Calculated properties

compound; case; method; remark; result
amorphous As27Te29S27Se17; -; r²SCAN with HSE06's shift; "a learned potential made the glass; this method failed a lab check: Tauc gap, between like materials"; calculated Tauc gap energy ET 1.095 eV
Nb₇Si₃ amorphous alloy; -; r²SCAN; "a learned potential made the glass; this method failed its lab check"; "κ_total(100 K) 1.90 W/(m·K); κ_total(150 K) 2.69 W/(m·K); κ_total(200 K) 3.43 W/(m·K); κ_total(250 K) 4.16 W/(m·K); κ_total(400 K) 6.36 W/(m·K); κ_total(500 K) 7.87 W/(m·K)"
a-GeSeS (atomic ratio Ge:Se:S = 28:20:52); -; r²SCAN+rVV10; "a learned potential made the glass; its conductivities tend to be high"; "amorphous limit of thermal conductivity (Cahill–Pohl) at 300 K 0.30 W/(m·K); Cahill-Pohl minimum thermal conductivity at high temperature 0.30 W/(m·K); longitudinal speed of sound 2.40 km s⁻¹; transverse sound velocity vt 1.36 km s⁻¹"
amorphous Hf63Y37 oxide; -; r²SCAN+rVV10; a learned potential made the glass; "density 7.899 g/cm³; elastic modulus (E) 136.984 GPa; mean cation coordination number 6.465; mean bond distance 2.183 Å; energy of formation from the elements -3.793 eV per atom"
a-Al₁₃.₁Ta₁₂.₁Ti₈.₄O₆₆.₅; -; r²SCAN+rVV10; "a learned potential made the glass; this method failed its lab check; its conductivities tend to be low"; κAF at 600 K 1.08 W/(m·K)
CoBC amorphous alloy (atomic ratio Co:B:C = 68:22:10); -; r²SCAN; a learned potential made the glass; density 8.02 g/cm³
a-Ta₁₇.₇Hf₉Al₄.₄O₆₈.₉; -; r²SCAN+rVV10; a learned potential made the glass; "specific heat capacity in the harmonic approximation at 500 K 0.361 J/g·K; specific heat capacity in the harmonic approximation at 600 K 0.375 J/g·K"
a-In₂O₃; Ni interstitial, averaged over sites, Fermi level at top of valence band, nickel in equilibrium with its fcc metal; r²SCAN; "the same calculation in HSE06 failed its lab check; a learned potential made the glass"; "E_form for charge state +4 -3.03 eV; E_form for charge state +3 -3.44 eV; E_form for charge state +2 -2.86 eV"
a-SbTeSe (atomic ratio Sb:Te:Se = 17:51:32); -; r²SCAN+rVV10; a learned potential made the glass; "specific heat capacity in the harmonic approximation at 100 K 0.184 J/g·K; specific heat capacity in the harmonic approximation at 150 K 0.204 J/g·K; specific heat capacity in the harmonic approximation at 200 K 0.212 J/g·K; specific heat capacity in the harmonic approximation at 250 K 0.216 J/g·K; specific heat capacity in the harmonic approximation at 300 K 0.219 J/g·K; specific heat capacity in the harmonic approximation at 400 K 0.221 J/g·K"
amorphous As31Ge31S38; -; r²SCAN+rVV10; a learned potential made the glass; "specific heat capacity in the harmonic approximation at 100 K 0.248 J/g·K; specific heat capacity in the harmonic approximation at 150 K 0.318 J/g·K; specific heat capacity in the harmonic approximation at 200 K 0.358 J/g·K; specific heat capacity in the harmonic approximation at 250 K 0.380 J/g·K; specific heat capacity in the harmonic approximation at 300 K 0.394 J/g·K; specific heat capacity in the harmonic approximation at 400 K 0.409 J/g·K"
a-SiTeS (atomic ratio Si:Te:S = 11:57:32); -; r²SCAN+rVV10; "a learned potential made the glass; the alloy has partly unmixed"; density 4.42 g/cm³
a-Hf₂₈.₆Si₃.₄Al₁.₇O₆₆.₄; -; r²SCAN+rVV10; a learned potential made the glass; "specific heat capacity in the harmonic approximation at 100 K 0.120 J/g·K; specific heat capacity in the harmonic approximation at 150 K 0.179 J/g·K; specific heat capacity in the harmonic approximation at 200 K 0.227 J/g·K; specific heat capacity in the harmonic approximation at 250 K 0.263 J/g·K; specific heat capacity in the harmonic approximation at 300 K 0.291 J/g·K; specific heat capacity in the harmonic approximation at 400 K 0.327 J/g·K"
a-Al₁₇Si₁₁.₉Hf₇.₂O₆₃.₈; -; r²SCAN; a learned potential made the glass; static dielectric constant 8.325
a-GeSbSe (atomic ratio Ge:Sb:Se = 45:18:37); -; r²SCAN+rVV10; a learned potential made the glass; "specific heat capacity in the harmonic approximation at 500 K 0.292 J/g·K; specific heat capacity in the harmonic approximation at 600 K 0.294 J/g·K"
amorphous C70Si30 at 2.770 g/cm³; -; r²SCAN+rVV10; "a learned potential made the glass; this method failed its lab check; its conductivities tend to be low"; "Allen–Feldman thermal conductivity κAF at 300 K 1.21 W/(m·K); thermal diffusivity at 300 K 0.574 mm²/s"
a-AgGeAsSe (atomic ratio Ag:Ge:As:Se = 22:19:29:30); -; r²SCAN+rVV10; "a learned potential made the glass; its conductivities tend to be high"; "amorphous limit of thermal conductivity (Cahill–Pohl) at 300 K 0.40 W/(m·K); Cahill-Pohl minimum thermal conductivity at high temperature 0.41 W/(m·K); longitudinal speed of sound 3.02 km s⁻¹; transverse sound velocity vt 1.51 km s⁻¹"